With r²SCAN, we obtain for Zn3InAlO6 (space group R3m, No. 160) a lattice contribution to the thermal conductivity along a at 300 K (Boltzmann transport, r2SCAN functional) of 30.56 W m-1 K-1, a κ_L along b at 300 K (r2SCAN, phonon BTE) of 30.56 W m-1 K-1, a c-axis lattice thermal conductivity at 300 K from the Boltzmann transport equation with r2SCAN of 15.00 W m-1 K-1, a Λ_50 at 300 K (phonon BTE, r2SCAN) of 128.8 nm, an isotopically pure average lattice thermal conductivity at 300 K (r2SCAN, BTE) of 26.57 W m-1 K-1 and a fractional four-phonon contribution to the inverse lifetime of heat-carrying phonons at 300 K from Boltzmann transport theory at the r2SCAN level of 7.3 %.

Calculations on a (112) slab of KPtIn6 (space group P4/mmm, No. 123) with r²SCAN yield a vacuum work function of 3.8 eV.

When Ni (fcc, Fm-3m) is measured, the work function is 5.15 eV. With r²SCAN, we obtain for a (0001) slab of hcp nickel a vacuum work function of 4.9 eV.

With the Boltzmann equation for a metal (on r2SCAN's electron-phonon coupling, with PBEsol's spin-orbit correction), we obtain for Ta3SiC (space group Cmcm) an electron λ_mfp (300 K, r2SCAN, any SOC correction applied) of 4.2 nm, a r2SCAN electron-phonon resistivity at 300 K, SOC-corrected where applicable of 46.99 μΩ-cm, a line resistivity at 8 nm linewidth and 300 K (square cross-section, r2SCAN with any spin-orbit coupling correction) of 41.2 μΩ-cm, a Drude relaxation time at 300 K (r2SCAN, with any spin-orbit correction) of 8.1 fs, a ratio of the resistivity along the least conductive direction to that along the most conductive of 2.51 and an e-ph-limited resistivity at 300 K, minimised over current direction of 30.24 μΩ-cm.

Calculations on LiNbB4 (space group P6/mmm, No. 191) with time-dependent r2SCAN yield a main peak position of the TDDFT energy-loss function of 22.5 eV.

Calculations on rock-salt calcium telluride (space group Fm-3m, No. 225) with derived from AMSET without the carriers' screening of phonons (r2SCAN's bands fitted to HSE06's, with spin-orbit coupling), and from the phonons' Boltzmann equation (r2SCAN+rVV10) yield a maximum n-type thermoelectric figure of merit at 600 K (κ_L scaled from 300 K) of 0.122.

With r²SCAN, we obtain for a (001) slab of Ni3RhSi4 (space group P2_1/m, No. 11) (ISPIN = 1) a surface energy per unit area of 1.9 J/m^2.

Calculations on Bi3InSe6 (space group R3m) with rev-vdW-DF2 yield a magnetization M of 0.0 μB/atom.

Calculations on a (100) slab of Fe5Ga2Si (space group I4/mmm, No. 139) with r²SCAN yield a vacuum work function of 4.6 eV.

Calculations on Zr6CN5 (space group C2/m) with r²SCAN yield a V/N of 12 Å³ per atom.

With r²SCAN, we obtain for Ba3Zn2Sb4 (space group C2/m, No. 12) a formation enthalpy of -0.9 eV/atom.

With HSE06, we obtain for rhombohedral neodymium oxyfluoride (remark: 4f levels left out) a calculated E_g of 6.0 eV.